Computed values

formula & case & theory & remark & result \\
\hline
gaseous SbMe2(tBu) & name: (tert-butyl)dimethylantimony & binary-encounter-Bethe (BEB) theory on Hartree-Fock orbitals with an ωB97M-V threshold & this method missed its lab check & peak total electron-impact ionisation cross-section 21.3 Å² \\
gaseous SiCl(OH)2 & name: chlorodihydroxosilicon & binary-encounter-Bethe (BEB) theory on G0W0 levels//ωB97X-D3(BJ) & this method missed its lab check & peak total electron-impact ionisation cross-section 10.1 Å² \\
gaseous SnPhCl3 & name: trichloro(phenyl)tin & binary-encounter-Bethe (BEB) theory on Hartree-Fock orbitals with an ωB97M-V threshold & this method missed its lab check & peak total electron-impact ionisation cross-section 23.7 Å² \\
gaseous TeO2F & name: fluorodioxotellurium & binary-encounter-Bethe (BEB) theory on Hartree-Fock orbitals with an ωB97M-V threshold & this method missed its lab check & peak total electron-impact ionisation cross-section 6.93 Å² \\
gaseous AlH(SMe) & name: hydrido(methanethiolato)aluminium & binary-encounter-Bethe (BEB) theory on G0W0 levels//ωB97X-D3(BJ) & this method missed its lab check & peak total electron-impact ionisation cross-section 11.4 Å² \\
gaseous CoCp(C2Me2) & name: (2-butyne)(cyclopentadienyl)cobalt & binary-encounter-Bethe (BEB) theory on Hartree-Fock orbitals with an ωB97M-V threshold & not checked against measurements; its ionization threshold is unsure; a ground state's spin is unsure & peak total electron-impact ionisation cross-section 23.1 Å²; electron impact energy at maximum σ_ion 77 eV \\
gaseous Al(allyl)3 & name: tris(allyl)aluminium & binary-encounter-Bethe (BEB) theory on Hartree-Fock orbitals with an ωB97M-V threshold & this method missed its lab check & peak total electron-impact ionisation cross-section 25.2 Å² \\
gaseous HfF(NMe2) & name: (dimethylamido)fluorohafnium & binary-encounter-Bethe (BEB) theory on G0W0 levels//ωB97X-D3(BJ) & not checked against measurements & peak total electron-impact ionisation cross-section 15.1 Å²; electron impact energy at maximum σ_ion 70 eV \\
gaseous GeF3I & name: trifluoroiodogermane & binary-encounter-Bethe (BEB) theory on G0W0 levels//ωB97X-D3(BJ) & this method missed its lab check & peak total electron-impact ionisation cross-section 10.3 Å² \\
gaseous CBrI3 & name: bromotriiodomethane & binary-encounter-Bethe (BEB) theory on Hartree-Fock orbitals with an ωB97M-V threshold & this method missed its lab check & peak total electron-impact ionisation cross-section 20.8 Å² \\
gaseous Ta(NEt2)3 & name: tris(diethylamido)tantalum & binary-encounter-Bethe (BEB) theory on G0W0 levels//ωB97X-D3(BJ) & not checked against measurements & peak total electron-impact ionisation cross-section 52.3 Å²; electron impact energy at maximum σ_ion 68 eV \\
gaseous AlMe3 & name: trimethylaluminium (TMA) & binary-encounter-Bethe (BEB) theory on Hartree-Fock orbitals with an ωB97M-V threshold & this method missed its lab check & peak total electron-impact ionisation cross-section 12.6 Å² \\
gaseous NbO(OH)(OiPr)2 & name: hydroxodiisopropoxooxoniobium & binary-encounter-Bethe (BEB) theory on G0W0 levels//ωB97X-D3(BJ) & not checked against measurements & peak total electron-impact ionisation cross-section 29.0 Å²; electron impact energy at maximum σ_ion 81 eV \\
gaseous WCl5(OtBu) & name: (tert-butoxo)pentachlorotungsten & binary-encounter-Bethe (BEB) theory on G0W0 levels//ωB97X-D3(BJ) & not checked against measurements & peak total electron-impact ionisation cross-section 35.2 Å²; electron impact energy at maximum σ_ion 72 eV \\
gaseous TiF2(NMe2)2 & name: bis(dimethylamido)difluorotitanium & binary-encounter-Bethe (BEB) theory on G0W0 levels//ωB97X-D3(BJ) & not checked against measurements & peak total electron-impact ionisation cross-section 22.5 Å²; electron impact energy at maximum σ_ion 84 eV \\
gaseous HfCl(OH) & name: chloro(hydroxo)hafnium & binary-encounter-Bethe (BEB) theory on G0W0 levels//ωB97X-D3(BJ) & not checked against measurements; the spin-orbit correction may lower a closed shell slightly too much & peak total electron-impact ionisation cross-section 11.0 Å²; electron impact energy at maximum σ_ion 64 eV \\
gaseous AlMe2(CH2SiMe3) & name: dimethyl(trimethylsilylmethyl)aluminium & binary-encounter-Bethe (BEB) theory on Hartree-Fock orbitals with an ωB97M-V threshold & this method missed its lab check & peak total electron-impact ionisation cross-section 23.6 Å² \\
gaseous GeH2Br & name: bromogermyl radical & binary-encounter-Bethe (BEB) theory on G0W0 levels//ωB97X-D3(BJ) & this method missed its lab check & peak total electron-impact ionisation cross-section 9.08 Å² \\
gaseous Fe(O2CH) & name: (formato)iron & binary-encounter-Bethe (BEB) theory on G0W0 levels//ωB97X-D3(BJ) & not checked against measurements; a ground state's spin is unsure & peak total electron-impact ionisation cross-section 8.79 Å²; electron impact energy at maximum σ_ion 92 eV \\
gaseous Mo(CO)2(PH3) & name: dicarbonyl(phosphine)molybdenum & binary-encounter-Bethe (BEB) theory on G0W0 levels//ωB97X-D3(BJ) & not checked against measurements & peak total electron-impact ionisation cross-section 19.1 Å²; electron impact energy at maximum σ_ion 70 eV \\
gaseous Te(SiH3)2 & name: bis(silyl)tellurium & binary-encounter-Bethe (BEB) theory on Hartree-Fock orbitals with an ωB97M-V threshold & this method missed its lab check & peak total electron-impact ionisation cross-section 14.1 Å² \\
gaseous Ga(NEtMe)2 & name: bis(ethylmethylamido)gallium & binary-encounter-Bethe (BEB) theory on Hartree-Fock orbitals with an ωB97M-V threshold & this method missed its lab check & peak total electron-impact ionisation cross-section 23.6 Å² \\
gaseous SiMe(NH2)3 & name: triamino(methyl)silane & binary-encounter-Bethe (BEB) theory on G0W0 levels//ωB97X-D3(BJ) & this method missed its lab check & peak total electron-impact ionisation cross-section 15.0 Å² \\
gaseous PBr3 & name: phosphorus tribromide & binary-encounter-Bethe (BEB) theory on Hartree-Fock orbitals with an ωB97M-V threshold & this method missed its lab check & peak total electron-impact ionisation cross-section 14.7 Å² \\